Simulation summary

[HSE06] PdPbSe [Pca21] (remark: doubtful: it includes the strain energy of another functional's geometry): formation energy = -0.45 eV per atom